At the BEEF-vdW level, Sn substituting for As in a sheet of MnAsS4 (1 in 6) shows an E_vac − EF of 5.92 eV.
According to r²SCAN, the (11-20) surface of V3WAl2C2 [P3m1] (4.4 Å film) has a density of states N(E) averaged over approximately EF ± 0.2 eV of 0.421 states/eV per atom.
According to HSE, Ca4O3F2 [No. 12] has a calculated min. direct gap of 5.646 eV.
According to MS-B86bl, MgLa2Ni3Sb4 [No. 115] has a density of states N(E) averaged over approximately EF ± 0.4 eV of 0.369 states/eV per atom.
According to HSE, the point defect Ti_{Al} (site 2 of 2) in GaAl6P7 [No. 146] (substitution level 1/12) has a calculated energy separation between the highest filled and lowest empty states of 1.693 eV, a net magnetic moment of the simulation cell (spin only) of 1 μ_B and a largest local magnetic moment (spin contribution) of 0.850 μ_B.
At the MACE-MPA-0 (machine-learned potential) level, Ti3Ir2NiGaSi2 [No. 38] shows a transverse wave speed cT in a polycrystalline solid of 2.720 km s⁻¹ and a Debye temperature from elastic wave velocities of 374.3 K.
At the HSE06+D3(BJ) level, the neutral point defect Li_{i} in GaAlTeSe [No. 156] (cell size N_atoms = 48) shows a calculated max. energy gap near EF of 1.177 eV and a calculated energy separation between the highest filled and lowest empty states of 0.000 eV.
At the MS0 level, MgAg2SiS4 [No. 121] shows a directionally averaged hole effective mass (harmonic mean) of 1.208 m0.
According to SevenNet-l3i5+D3(BJ) (machine-learned potential), P substituting for O (site 1 of 14) in La2Si2O7 [P1] (1 in 28) has a substitution energy of 6.25 eV.
At the GGA-PBEsol level, La3Rh2In3 [No. 189] shows a density of states N(E) averaged over approximately EF ± 0.4 eV of 0.737 states/eV per atom, a modulus of rigidity (Hill average) of 26.82 GPa, a Young's modulus E in the Hill approximation of 71.89 GPa, an elastic stiffness c11 of 108.4 GPa, an elastic stiffness c12 of 61.63 GPa and an elastic stiffness c13 of 61.09 GPa.
At the HSE06+D3(BJ) level, SeS7 [P1] (remark: doubtful: it includes the strain energy of another functional's geometry) shows a ΔHf of -0.06 eV atom⁻¹.
At the r²SCAN level, Ag substituting for In (site 1 of 2) in Ti2In5 [P4/mbm] (1 in 20) shows a lattice constant a of 10.04 angstrom, a unit-cell parameter c of 2.967 angstrom, an average bond length at the dopant site (10 nearest neighbors) of 2.942 angstrom and a ΔV_atom/V_atom of -0.481 %.
At the r²SCAN level, the (101) surface of Sc4TiIr5 [P4/mmm] (12.2 Å film) shows an E_vac − EF of 3.55 eV.
At the r²SCAN level, the point defect In_{Sn} in CaPb2SnTe4 [No. 10] (substitution level 1/4) shows a lattice constant a of 7.920 angstrom, a length of lattice vector b of 4.554 angstrom, a unit-cell parameter c of 7.920 angstrom, an average bond length at the dopant site (6 nearest neighbors) of 3.175 angstrom and a ΔV_atom/V_atom of -0.374 %.
At the HSE level, TiVPd4 [C2/m] shows a density of states N(E) averaged over approximately EF ± 0.4 eV of 0.609 states/eV per atom.
At the SG4 level, the point defect I_{Te} (site 4 of 7) in Cd2Hg4ZnTe7 [No. 8] (substitution level 1/21) shows a calculated energy separation between the highest filled and lowest empty states of 0.000 eV.